Computed values

formula; symmetry; system; method; calculated lowest direct band-gap energy E_dir [eV]
tetragonal K2AgSbO4; I-4; +2% (001) biaxial strain; r2SCAN+SOC; 1.274
trigonal Mo2SSeTe2; P3m1; -; PBEsol; 0.296
monoclinic AlIn3P3As; Pm; -; HSE06; 1.618
BiSbTe3; P2/m; at 0.5 GPa; r2SCAN+D3(BJ); 0.427